Formula & System & Theory & Remark & Result \\
\hline
O vacancy with 2 N in place of 2 O beside it near the interface of amorphous Al2O3 on β-Ga2O3(-201) & 1.1 Å into the amorphous Al2O3 from interface 1 & r2SCAN & one site in one model; one charge is only metastable; the same calculation in HSE06 missed its lab check & transition level above valence band of β-Ga2O3 (-1/-2) 3.86 eV \\
an O vacancy near the interface of amorphous SiO2 on β-Ga2O3(-201) & 1.0 Å into the β-Ga2O3 from interface 1, at a site bonded to 3 Ga + 1 Si & HSE06 & one site in one model; a metastable level; this method missed its lab check & transition level above valence band of β-Ga2O3 (+1/0) 3.41 eV; transition level below conduction band of β-Ga2O3 (+1/0) 0.78 eV; transition level above valence band of amorphous SiO2 (+1/0) 4.27 eV; transition level below conduction band of amorphous SiO2 (+1/0) 3.20 eV \\